Simulation summary

GdRu2B2 [Fddd]; GGA-PBEsol; plasma energy (carriers by spin, majority): 1.9 eV; states at Fermi level (carriers by spin, majority): 0.17 per eV per atom; electron phonon coupling lambda (carriers by spin, majority): 0.49; transport electron phonon coupling (carriers by spin, majority): 0.51; plasma energy (carriers by spin, minority): 2.0 eV; states at Fermi level (carriers by spin, minority): 0.14 per eV per atom
Hf6Al2N [Fm-3m, No. 225]; PBEsol with spin–orbit coupling; plasma energy: 2.1 eV; root mean square Fermi speed: 0.20 ×10⁶ m/s; states of both spins at Fermi level: 0.83 per eV per atom; electron phonon coupling lambda: 0.70; transport electron phonon coupling: 0.70; phonon energy below which half of the transport coupling lies: 12 meV
PrNi2B2C [I4/mmm]; r²SCAN; plasma energy: 4.7 eV; root mean square Fermi speed: 0.52 ×10⁶ m/s; states of both spins at Fermi level: 0.36 per eV per atom; electron phonon coupling lambda: 0.35; transport electron phonon coupling: 0.38; phonon energy below which half of the transport coupling lies: 21 meV
Fe3Pt4Ag [P4/mmm, No. 123]; GGA-PBEsol; plasma energy (carriers by spin, majority): 5.0 eV; states at Fermi level (carriers by spin, majority): 0.20 per eV per atom; electron phonon coupling lambda (carriers by spin, majority): 0.15; transport electron phonon coupling (carriers by spin, majority): 0.14; plasma energy (carriers by spin, minority): 3.5 eV; states at Fermi level (carriers by spin, minority): 0.41 per eV per atom
SrRh2P2 [I4/mmm, No. 139]; r²SCAN; plasma energy: 4.3 eV; root mean square Fermi speed: 0.49 ×10⁶ m/s; states of both spins at Fermi level: 0.56 per eV per atom; electron phonon coupling lambda: 0.59; transport electron phonon coupling: 0.64; phonon energy below which half of the transport coupling lies: 15 meV
Cu3Ag [P4/nmm, No. 129]; r²SCAN; plasma energy (a): 8.8 eV; plasma energy (c): 8.2 eV
TiTaC2 [P4/mmm]; PBEsol with spin–orbit coupling; plasma energy: 6.2 eV; root mean square Fermi speed: 0.73 ×10⁶ m/s; coupling weighted logarithmic mean phonon energy: 36 meV; coupling weighted root mean square phonon energy: 50 meV; lambda times mean square phonon energy: 1200 meV²; phonon energy below which half of lambda lies: 35 meV
Fe6Si2B [P-62m, No. 189]; GGA-PBEsol; plasma energy (carriers by spin, majority): 3.0 eV; states at Fermi level (carriers by spin, majority): 0.20 per eV per atom; electron phonon coupling lambda (carriers by spin, majority): 0.24; transport electron phonon coupling (carriers by spin, majority): 0.26; plasma energy (carriers by spin, minority): 1.3 eV; states at Fermi level (carriers by spin, minority): 0.46 per eV per atom
TiTaB2 [Amm2]; r²SCAN; plasma energy (a): 6.7 eV; plasma energy (b): 4.0 eV; plasma energy (c): 3.8 eV
SmRhSn [P-62m, No. 189]; r²SCAN; plasma energy: 3.3 eV; root mean square Fermi speed: 0.31 ×10⁶ m/s; coupling weighted logarithmic mean phonon energy: 10 meV; coupling weighted root mean square phonon energy: 13 meV; lambda times mean square phonon energy: 140 meV²; phonon energy below which half of lambda lies: 12 meV
Y3Pd5 [Cmcm, No. 63]; r²SCAN; plasma energy (a): 3.4 eV; plasma energy (b): 3.1 eV; plasma energy (c): 3.8 eV
Ti2Nb2C3 [C2/m, No. 12]; r²SCAN; plasma energy: 3.2 eV; root mean square Fermi speed: 0.39 ×10⁶ m/s; states of both spins at Fermi level: 0.32 per eV per atom; electron phonon coupling lambda: 0.32; transport electron phonon coupling: 0.34; phonon energy below which half of the transport coupling lies: 29 meV
Sr2Pb3 [P4/mbm]; PBEsol with spin–orbit coupling; plasma energy (a): 3.1 eV; plasma energy (c): 2.9 eV
NiPd3Si4 [P21/m, No. 11]; r²SCAN; plasma energy: 5.1 eV; root mean square Fermi speed: 0.73 ×10⁶ m/s; coupling weighted logarithmic mean phonon energy: 18 meV; coupling weighted root mean square phonon energy: 23 meV; lambda times mean square phonon energy: 190 meV²; phonon energy below which half of lambda lies: 17 meV
YHf2N3 [P-3m1, No. 164]; r²SCAN; plasma energy (a): 6.8 eV; plasma energy (c): 6.8 eV
ScCuGa2 [Cmcm, No. 63]; r²SCAN; plasma energy: 4.2 eV; root mean square Fermi speed: 0.53 ×10⁶ m/s; coupling weighted logarithmic mean phonon energy: 16 meV; coupling weighted root mean square phonon energy: 19 meV; lambda times mean square phonon energy: 120 meV²; phonon energy below which half of lambda lies: 17 meV